{"compound": "cubic Ca6SnO8", "space_group": "Fm-3m", "system": "ion: Ca, by: interstitial, directions: 1", "method": "r2SCAN (on a learned potential's structures, which DFT didn't relax again where its forces were small, with any size correction from that potential's own relaxations)", "remark": "here with no correction for the supercell's size", "lowest energy barrier for long-range migration of interstitial Ca [eV]": 2.60}